Calculated properties

* monoclinic SrTeO3 (P2_1/c): DFT (r2SCAN) formation energy per atom -2.11 eV atom⁻¹
* monoclinic P4S6 (P2_1/m): r2SCAN+D4 calculated band gap 2.31 eV
* rhombohedral Ba2CaB6O12(01-15) surface (R-3): r2SCAN+rVV10 ionisation energy 5.89 eV
* rhombohedral Ba3NiO4 (barium nickel oxide) (R-3): r2SCAN+U compression modulus 77 GPa